{"formula": "non-crystalline InGaZnO4 formed by cooling at 3 kelvin per picosecond", "case": "O atom (neighbours Ga at 1.83 Å (which has 5 O), In at 2.11 Å (5 O), In at 2.20 Å (6 O)), pristine, quenched model 1, 1 eV broadening, energies calibrated against the measured ZnO peak", "xc": "r2SCAN with a full core hole", "remark": "not checked against measurements; a learned potential made the glass", "absolute height of the 1st of 2 peaks in the oxygen K-edge absorption spectrum [Mb]": 0.90, "O K-edge XAS peak cross-section (peak 2 of 2) [Mb]": 1.09}
{"formula": "α-Al2O3", "sg": "R-3c", "case": "N on O's site", "xc": "r2SCAN", "remark": "the spin is unsure; this charge state isn't settled", "μ_N in the PAW sphere at defect charge state q = +4 [μ_B]": 0.46, "μ_N in the PAW sphere at defect charge state q = +1 [μ_B]": 1.04, "μ_N in the PAW sphere at defect charge state q = 0 [μ_B]": 0.54}